DFT results

SnRh₆Mo (P4/mmm) by DFT-PBEsol => electronic density of states near the Fermi level (within about 0.2 eV) 0.628 states/eV per atom
Ga₄InP₄Sb (Imm2), -1% biaxial strain in the (001) plane by GFN1-xTB (tight binding) => mean atomic volume 23.7 Å^3/atom
AsFCl2 (Cm) by DFT (LDA) (remark: doubtful: it relaxed to a cell whose proportions differ from the given one's by over 8%) => electron effective mass m* 0.73 m_e
AlGa₃N₂As₂ (Pm), -2% biaxial strain in the (001) plane by DFT-PBEsol => electronic density of states near the Fermi level (within about 0.2 eV) 0.070 states/eV per atom, elastic strain energy 6.917 meV/atom, average in-plane normal stress (+ tensile, − compressive) -3.299 GPa
TaIr3Al2 (P4/mmm), at 10 GPa by PET-OMAD-S (machine-learned potential) => mean atomic volume 13.6 Å^3/atom
RhZnTe (F4̄3m), +2.4% biaxial strain in the (110) plane, other dimensions held by DFT-r2SCAN => electronic density of states near the Fermi level (within about 0.2 eV) 0.482 states/eV per atom, Fermi-surface average of vF 6.114 10⁵ m/s, elastic strain energy 15.52 meV/atom, average in-plane normal stress (+ tensile, − compressive) 5.222 GPa
15R-ZnS (R3m), +1.5% biaxial strain in the (0001) plane by DFT-r2SCAN => computed E_gap 2.61 eV [measured: unstrained ZnS (phase not stated): band gap 3.7 eV (298 K)]
SnV₂ (I4/mmm) by DFT-r2SCAN => electronic density of states near the Fermi level (within about 0.2 eV) 0.639 states/eV per atom, Fermi-surface average of vF 3.364 10⁵ m/s
Ga₂SbBi (P4̄m2) by DFT-r2SCAN => mean atomic volume 30.4 Å^3/atom
CdTeSe₂ (C2/m) by r2SCAN+D3(BJ) => formation enthalpy -0.28 eV atom⁻¹
Ir₂ZnGe (Fm3̄m) by PET-OMat-S (machine-learned potential) => G_VRH 53.57 GPa, Young's modulus (Voigt–Reuss–Hill average) 148.1 GPa, elastic stiffness constant C11 263.3 GPa, elastic stiffness constant C12 181.6 GPa, elastic stiffness constant C44 64.23 GPa, Poisson's ratio νH in the Hill approximation 0.382
Zn₃BeTe₄ (I4̄2m) by DFT-PBEsol => formation enthalpy -0.38 eV atom⁻¹